Computed values

| Crystal | Space group | Case | Functional | Remark | Result |
|---|---|---|---|---|---|
| W2N3I3 | Pm | on the lattice of U2N3I3 | hybrid DFT (HSE06) | - | calculated smallest direct gap 0.984 eV |
| Mn6CN2 | P-31m | - | DFT (r2SCAN) | doubtful | volume 10 Å³ per atom |
| cubic perovskite CsPbCl3 | - | - | DFT (LDA) | - | mean electron mass 0.20 electron masses |
| orthorhombic P6 Sr1 | Fddd | - | PBEsol+D3(BJ) | - | energy of formation -0.2 eV per atom |
| A15 V3Au | Pm-3n | - | DFT (LDA) | - | density of states within about 0.2 eV of the Fermi level 1.805 states/eV per atom |
| cubic C1 Lu3 Pb1 | Pm-3m | - | PET-OMat-S (machine-learned potential) | - | longitudinal speed of sound in a polycrystal 3.890 km/s; transverse speed of sound in a polycrystal 2.381 km/s; elastic Debye temperature 279.8 K |
| tetragonal Au4 Cu1 Sn4 | I-42m | - | hybrid DFT (HSE06) | - | volume 22 Å³ per atom |
| C6H5N3OTe | P21 | at 6 GPa | N12 | - | calculated smallest direct gap 1.644 eV |